amorphous HfO2 surface with an OH density of 6.7 nm⁻², reaction O-H* + Hf(MeCp)2Me(OMe) → O-Hf(MeCp)2(OMe)* + CH4 (Hf(MeCp)2Me(OMe) = methoxo(methyl)bis(methylcyclopentadienyl)hafnium) at a full inhibitor layer of ethanol (bound by EtOH + OH* → C2H5O* + H2O; 5.9 per nm²), 1.19 nm² periodic slab model by HSE06-D3(BJ)//r2SCAN+rVV10 (remark: not checked against measurements; a higher saddle may lie on the way; a surface atom is drawn up, over an unknown barrier; an unconfirmed saddle; one patch of a glass that a learned potential made) -> energy of the transition state with respect to the separated reactants 2.65 eV, ETS − EIS, with the adsorbed state as initial state (IS) 3.56 eV, shift of the transition-state energy by the inhibitor, inhibited less uninhibited surface, each at its best site 3.31 eV